DFT results

transition-state theory on rev-vdW-DF2//r2SCAN+rVV10 run on amorphous Si3N4 with 4.3 NH2 and 4.3 NH per nm², reaction MoO2Br2 → MoO2Br2* (in which the surface's Si-N bond parts) at a full inhibitor layer of acetic acid (bound by AcOH + NH2* → C2H3O2* + NH3; 4.3 per nm²), less one molecule per cell,, 1.16 nm² cell, gas at 10 Pa (remark: not checked against measurements; its edge-sharing tetrahedra may be unusually reactive; one patch of a glass that a learned potential made; the slab has a lower form; with estimated vibrations) finished: decadic logarithm of the rate coefficient in s⁻¹ for reaction out of the adsorbed state at 400 °C = 4.5
optB88-vdW//rev-vdW-DF2 run on SiH₂(ads) on CoSi(100) with Co/Si termination (remark: the same calculation in rev-vdW-DF2 missed its lab check) finished: formation energy relative to SiH₄(g) and H₂(g) = -0.74 eV
r2SCAN ΔSCF on r2SCAN+rVV10 geometries run on InGaZnO₄ (amorphous, 6.9 surface OH per nm²), Br atom (bonded to Ga of the surface; accepting an H bond from O) of reacted HBr (split into Br (on Ga) and H (on O)), coverage 0.86 per nm² (remark: its lab check passed, but had no case like this; one small patch, and a learned potential made the glass; the surface is metastable, as it has a lower form; other products may be lower) finished: BE(Br 3d5/2) relative to E_vac of the surface prior to adsorption (single-line experimental calibration) = 74.08 eV
r2SCAN molecular dynamics run on chlorinated monoclinic HfO2(-111), with 2.3 terminal Cl and 6.9 bridging Cl per nm², one impact of a neutral 25 eV Ar atom, incident along the normal, on a line that passes 0.48 Å from Cl 1.1 Å above the top and 1.72 Å from Hf 0.6 Å below the top, slab at 0 K, depths below the host's highest atom, negative above it (remark: one trajectory, not a mean) finished: substrate kinetic energy E_k at 50 fs = 16.15 eV, substrate kinetic energy E_k at 92.8 fs = 8.21 eV, substrate kinetic energy E_k at 175.4 fs = 9.31 eV, substrate kinetic energy E_k at 250.4 fs = 8.69 eV, substrate kinetic energy E_k at 303.7 fs = 8.40 eV, substrate kinetic energy E_k at 348.7 fs = 8.74 eV
CCSD(T)//PBE0-D3(BJ) run on gas-phase reaction Rh(MeCp)(C2H4)2 → Rh(C2H4)2 + MeCp (remark: not checked against measurements) finished: bond dissociation enthalpy at 298 K = 366.5 kJ mol⁻¹
harmonic transition-state theory on rev-vdW-DF2 run on H* + SiCl* → Si* + HCl* on Mo(321) (remark: this method missed its lab check on barriers; the barrier may be far too high, as the path may not begin at the reactant's lowest pose; probably too high; only an estimate, as no saddle converged) finished: log₁₀(k_1/s⁻¹), forward step, per site with θ = 1 for each adsorbed reactant, T = 200 °C = -3.1, log₁₀(k_1/s⁻¹), forward step, per site with θ = 1 for each adsorbed reactant, T = 300 °C = 0.0, log₁₀(k_1/s⁻¹), forward step, per site with θ = 1 for each adsorbed reactant, T = 400 °C = 2.2, log10 of the reverse rate constant in s⁻¹ at 300 °C, per site at unit coverages = 11.8
LDA run on Sr-substituted polar orthorhombic Hf₀.₅Zr₀.₅O₂ with Sr on 3.12% of cation sites and 1.56% of the O sites vacant to compensate it, (111) film at +3% biaxial strain, one quasi-random Zr16Hf15SrO63 cell, single domain, axis 1 the long one and 3 along the polarization as counted from fluorite (remark: not checked against measurements) finished: elastic tensor component C44 = 71 GPa, elastic tensor component C55 = 51 GPa, elastic tensor component C66 = 86 GPa
transition-state theory on rev-vdW-DF2//r2SCAN+rVV10 run on clean (0001) facet of Ru, reaction [CH3O3S]* + HfCl4 → Cl* + [CH3O3S]HfCl3* at a full inhibitor layer of methanesulfonic acid (bound by MeSO3H → CH3SO3* + ½ H2; 5.7 per nm²), 1.57 nm² cell, gas at 10 Pa (remark: not checked against measurements; from a constrained structure, not a true saddle; the top may be a constrained point on the way into the layer; with estimated vibrations) finished: Arrhenius activation energy of the reaction from the adsorbed state at 250 °C = 1.43 eV, decadic logarithm of the rate coefficient in s⁻¹ for reaction out of the adsorbed state at 250 °C = -1.2, decadic logarithm of the reverse reaction rate constant, k in s⁻¹, at 250 °C = 4.2, log10 of the site-normalised forward rate (s⁻¹) at 250 °C, reverse step neglected = -1.6
transition-state theory on r2SCAN+rVV10 run on a-SiO₂ with an OH site density of 4.1 sites/nm², reaction O-H* + Ru(C6H6)(chd) → O-Ru(C6H6)(chd·H)* (Ru(C6H6)(chd) = (benzene)(1,3-cyclohexadiene)ruthenium) at a full inhibitor layer of bis(dimethylamino)dimethylsilane (bound by SiMe2(NMe2)2 + H* → SiC4H12N* + C2H7N; 2.1 per nm²), less one molecule per cell,, 1.45 nm² cell, gas at 10 Pa (remark: not checked against measurements; from a constrained structure, not a true saddle; one patch of a glass that a learned potential made; the reference layer relaxed to a lower form; the slab has a lower form; with estimated vibrations) finished: Arrhenius activation energy of the reaction from the adsorbed state at 250 °C = 1.84 eV, log₁₀ of the Arrhenius prefactor for the surface reaction starting from the adsorbed state, in s⁻¹, at 250 °C = 12.5, decadic logarithm of the rate coefficient in s⁻¹ for reaction out of the adsorbed state at 250 °C = -5.3, decadic logarithm of the reverse reaction rate constant, k in s⁻¹, at 250 °C = 0.4, log10 of the site-normalised forward rate (s⁻¹) at 250 °C, reverse step neglected = -12.5
LAK on r2SCAN geometries run on amorphous In-Ga-Zn oxide (In:Ga:Zn = 4:1:1), O atom (bonded to 2 In and 2 Ga; 2.97 Å from the defect) at an O vacancy (charge +2; the missing O was bonded to 3 In and 1 Ga; nearest metals Ga at 2.1 Å, In at 2.5 Å, In at 2.5 Å, In at 2.6 Å and Zn at 2.8 Å) (remark: such values missed their lab check; a learned potential made the glass) finished: ¹⁷O quadrupole coupling C_Q (eQV_zz/h) = -3.26 MHz
PBEsol on r2SCAN+rVV10 geometries run on perovskite SrTiO₃ with 1 Sr replaced by La and 1 Ti by Ga in a supercell of 8 formula units, one quasi-random cell, stress-free, space group P1, pseudocubic axes a ≤ b ≤ c (remark: not checked against measurements; its symmetry isn't settled) finished: mean O Born charge Z* parallel to a = -3.09 e, avg. O Born effective charge (BEC, bb component) = -3.11 e, mean Z*_cc(O) = -3.12 e
detailed balance with unit sticking on r2SCAN+rVV10//rev-vdW-DF2 run on HF on Cu(111) (remark: the same calculation in rev-vdW-DF2 missed its lab check on binding energies) finished: log10(k_des/s⁻¹) at 200 °C = 11.4, log10(k_des/s⁻¹) at 300 °C = 11.6, log10(k_des/s⁻¹) at 400 °C = 11.8
HSE06 run on Sn-substituted wurtzite ZnO (cation-site fraction 4.17%) with compensating cation vacancies (cation-site fraction 4.17%), stress-free, one quasi-random Zn44Sn2O48 cell, single domain (remark: the same calculation in r2SCAN+rVV10 missed its lab check) finished: piezo coefficient d33 = 21.0 pm/V, piezo coefficient d31 = -7.2 pm/V, piezo coefficient d15 = -9.4 pm/V, d33,f (clamped film, along c) = 12.49 pm/V
r2SCAN on r2SCAN+rVV10 geometries run on Pca2_1 ZrO₂ (111) slab in vacuum (5 cation layers), polar axis c, with 3 HCl taken up on each face per 46 Å² cell (remark: not checked against measurements) finished: E_rel of the parent crystal (reference: bulk monoclinic P21/c) = 50.0 meV per cation
HSE06-D3(BJ)//r2SCAN+rVV10 run on Si(111) with one H on each top Si atom, etch step (*Si)2SiF2 + F2(g) → (*Si)SiF3 + *SiF (F2 breaking the Si-Si back bond; once the site has reacted with 1 HF), 1.15 nm² cell (remark: not checked against measurements) finished: energy of reaction at the most stable site found, referenced to the separated reactants = -7.32 eV
PBE0-D3(BJ)//ωB97X-D3(BJ) run on gaseous InMe2(OSiMe3), name: dimethyl(trimethylsiloxo)indium (remark: not checked against measurements) finished: ionisation energy (vertical) = 8.81 eV, adiabatic ionisation potential (AIP) = 8.35 eV, electron affinity (adiabatic) = 0.69 eV, VDE (anion) = 1.61 eV
r2SCAN run on Al atom inserted into amorphous Ru₅₀Ta₅₀, relaxed from the largest voids, mean over sites (remark: a learned potential made the glass) finished: Bader charge of Al at its equilibrium site = 1.57 e, Bader atomic volume of Al in the relaxed resting position = 7.0 Å3, μ(Al) at the equilibrium site = 0.0 μB, minimum interatomic distance to Al at its resting site = 2.43 Å
LDA on PBEsol geometries run on FeSi₂ (iron disilicide) (P4/mmm), iron atoms randomly occupying silicon lattice sites, 6.2 per 100 lattice sites, or 9% of the Si sites, begun with parallel moments finished: mean absolute local magnetic moment = 0.11 μB, maximum absolute atomic magnetic moment = 1.90 μB
harmonic transition-state theory on r2SCAN+rVV10//rev-vdW-DF2 run on CH₂NH_ads → CHNH_ads + H_ads on silicon-terminated Mo₅Si₃(110) (remark: the same calculation in rev-vdW-DF2 missed its lab check on barriers) finished: log10 of the forward rate constant in s⁻¹ at 200 °C = 1.7, log10 of the forward rate constant in s⁻¹ at 300 °C = 3.8, log10 of the forward rate constant in s⁻¹ at 400 °C = 5.2, log10 of the reverse rate constant in s⁻¹ at 300 °C, per site at unit coverages = 4.4, common logarithm of the reaction probability per molecule striking the surface from the gas at 300 °C = 0.0
PBEsol run on Ru/Rh(111) (single adatom, 3% biaxial tensile strain) (remark: functionals disagree on its spin) finished: shortest interatomic distance to Rh at the equilibrium adsorption site (lowest in energy) = 2.32 Å, height above the topmost atom of the clean surface at the most stable adsorption site = 1.42 Å, Bader partial charge at the energetically preferred site = 0.17 e, size of the adatom's Hirshfeld spin moment at its lowest-energy binding site = 0.00 μB, relative energy of the hcp site with respect to the fcc site = -0.237 eV
harmonic transition-state theory on rev-vdW-DF2 run on dissociation of adsorbed CH₂NH into adsorbed CHNH and H on the Al/Co-terminated CoAl(110) surface (remark: this method missed its lab check on barriers) finished: log10 of the forward rate constant in s⁻¹ at 200 °C = 13.0, log10 of the forward rate constant in s⁻¹ at 300 °C = 13.1, log10 of the forward rate constant in s⁻¹ at 400 °C = 13.1, log10 of the reverse rate constant in s⁻¹ at 300 °C, per site at unit coverages = 7.4, common logarithm of the reaction probability per molecule striking the surface from the gas at 300 °C = 0.0
r2SCAN run on wurtzite ZnO, (0001) film at +2% biaxial strain, single domain (remark: not checked against measurements) finished: elastic tensor component C11 = 204 GPa, elastic tensor component C12 = 118 GPa, elastic tensor component C13 = 105 GPa, elastic tensor component C33 = 181 GPa, elastic tensor component C44 = 43 GPa
r2SCAN+rVV10 run on tungsten cluster (n = 2) on a bare alpha-phase Al₂O₃(0001) substrate, unreacted with the surface (remark: this method missed its lab check; the heaped form may be barely stable, or a saddle) finished: energy of the heaped or upright form less the flat-lying form = 1.24 eV
r2SCAN+rVV10 run on Ir(111) slab, initially bare, with F surface coverage of 11.8 atoms per square nanometre, reaction 1/2 F2(g) → F(surface), 0.76 nm² cell (remark: this method missed its lab check) finished: mean energy of reaction for building up this coverage from zero = -2.62 eV, mean differential reaction energy over the coverage step from 7.9 per nm² to this coverage = -2.60 eV